When Zr3Sb (No. 82) is calculated with r2SCAN, the computed band gap with SOC is 0.00 eV.
When Mo3Re2C (P4132) is calculated with r2SCAN, the computed band gap with SOC is 0.00 eV.
We ran r2SCAN on Zn4Pd2Hf3 (No. 12) and found that its computed band gap with SOC is 0.00 eV.
We ran r2SCAN on SnIn4MnS8 (No. 160) and found that its computed band gap with SOC is 0.00 eV.
We ran HSE06 on Ba4HfTi3O12 (I4mm) and found that its computed band gap with SOC is 3.59 eV.
We ran r²SCAN+rVV10 on MgYbBaAs2 (No. 36) and found that its computed band gap with SOC is 0.00 eV.
When Sn2InPd9 (No. 123) is calculated with r2SCAN, the computed band gap with SOC is 0.00 eV.
We ran r2SCAN on Al7Au3La (No. 167) and found that its computed band gap with SOC is 0.00 eV.